Calculated properties

ferroelectric orthorhombic hafnium(IV) oxide, F–F defect pair (F_{O}–F_{O}), charge +1, spin 1/2, on the O site with 3 Hf at a mean 2.10 Å and the O site with 3 Hf at a mean 2.10 Å, about C1 symmetry, nucleus: O with 4 Hf at 2.12 to 2.22 Å, 2.12 Å from the atom with the most spin | r2SCAN on HSE06 geometries (remark: this charge is never the stable one; the electron may be partly the host's own; in a test radical the isotropic part was over 25% off the all-electron value) | ¹⁷O isotropic hyperfine coupling constant: -16.1 MHz | electron–nuclear dipolar coupling constant T for ¹⁷O (A∥ = A_iso + 2T): -7.86 MHz
alpha-aluminum(III) oxide, vacancy–Y defect pair (V_{Al}–Y_{Al}), charge 0, spin 1/2, about C1 symmetry, nucleus: O with 3 Al at 1.77 to 1.83 Å, 2.7 Å from the atom with the most spin | r2SCAN on HSE06 geometries (remark: a lower, rearranged state exists; in a test radical the isotropic part was over 25% off the all-electron value) | ¹⁷O isotropic hyperfine coupling constant: -4.79 MHz | electron–nuclear dipolar coupling constant T for ¹⁷O (A∥ = A_iso + 2T): -5.64 MHz